Compound  System  Functional  Remark  Result
Ru in place of Si at the coincidence-lattice heterointerface of C54 TiSi2(001) and a graphene bilayer  substituting for Si 3.7 Å from the interface plane, one solute atom per 0.59 nm², matched at 1:4 surface cells, rotated by 0.1°, graphene strained by -2.8% and -3.4%, with a the shortest axis and c the longest  r2SCAN+rVV10  not checked against measurements; an idealized interface, with no sites tried inside the graphene  segregation energy from a substitutional site in bulk TiSi2 (negative if bound) -0.79 eV
Ta on the Si site at the (113) twin boundary in C54 TiSi2  0.72 nm² of boundary area per solute atom, cell axes in order of increasing length a, b, c  PBEsol  not checked against measurements  segregation energy from a substitutional site in bulk TiSi2 (negative if bound) (most stable site) -1.97 eV
Ru replacing Si at the coherent interface between C54-TiSi2(001) and O-terminated α-quartz SiO2(0001)  one solute per 0.59 nm² of interface, 1:1 surface-cell match, rotation angle 0.1°, SiO2 under -2.9% and -3.4% in-plane strain, a shortest, c longest  r²SCAN  not checked against measurements; an idealized interface, with no sites tried inside the SiO2  segregation energy from a substitutional site in bulk TiSi2 (negative if bound) (most stable site) -1.96 eV